* outward hopping of atomic F at the Pd(111) facet, the most weakly bound atom of an adsorbed layer of 5.0 F atoms/nm² (3 per cell), with the others left on the surface, from its most stable site 2.15 to 4.3 Å deep to that on the surface: r2SCAN+rVV10 + harmonic transition-state theory on rescaled rev-vdW-DF2 geometries and vibrations (remark: not checked against measurements; a host atom moved far off its site; the saddle leads to a state with a displaced host atom) log10 of the rate constant in s⁻¹ (200 °C) 4.6, log10 of the rate constant in s⁻¹ (300 °C) 6.1, log10 of the rate constant in s⁻¹ (400 °C) 7.1
* outward C diffusion step at the Ti5Si3(0001) surface terminated by Si and Ti, 2.1 C atoms/nm², from its most stable site 2.15 to 4.3 Å deep to that up to 2.15 Å deep: RPBE + harmonic transition-state theory on rescaled rev-vdW-DF2 geometries and vibrations (remark: not checked against measurements) log10 of the rate constant in s⁻¹ (200 °C) -21.3, log10 of the rate constant in s⁻¹ (300 °C) -15.3, log10 of the rate constant in s⁻¹ (400 °C) -11.1
* inward diffusion of Cl at the Si-terminated C49-TiSi2(021) surface, axes a < c < b, 1.2 Cl atoms/nm², from its most stable site on the surface to that up to 2.37 Å deep: r2SCAN+rVV10 + harmonic transition-state theory on rescaled rev-vdW-DF2 geometries and vibrations (remark: not checked against measurements; the real surface would probably be partly covered by its own adatoms; the saddle leads to a state with a displaced host atom) log10 of the rate constant in s⁻¹ (200 °C) -62.6, log10 of the rate constant in s⁻¹ (300 °C) -49.6, log10 of the rate constant in s⁻¹ (400 °C) -40.4
* amorphous GeSe2, reaction Se-Se + H2 → Se-H + H-Se of one molecule with one Se-Se bond, at one 2.35 Å bond picked as typical, with the attacked Se bonded to 1 Se and 1 Ge, and the leaving Se to 1 Se and 1 Ge at an angle of 94° to the bond: transition-state theory on r2SCAN+rVV10 (remark: not checked against measurements; a learned potential made the glass; other bonds change too; may be several orders of magnitude too high; no tunnelling or back reaction) log10 of the rate constant in s⁻¹ (once the molecule is beside the bond, 25 °C) -17.4, log10 of the rate per bond in s⁻¹ (in equilibrium with the gas at 1 bar, 25 °C) -20.3